Calculated properties

## WSi2 (I4/mmm), 0.2 at.% excess W
PBEsol + dilute-defect thermodynamics results
remark: the same calculation in r2SCAN missed its lab check on diffusion in compounds; may not be converged with the cell's size
Ea,eff for V_Si-mediated diffusion along [001] at 300 °C (formation + migration): 1.91 eV
Ea,eff for V_W-mediated diffusion along [001] at 300 °C (formation + migration): 12.06 eV
effective activation energy of Si interstitial diffusion along the c axis at 300 °C (formation + migration): 9.51 eV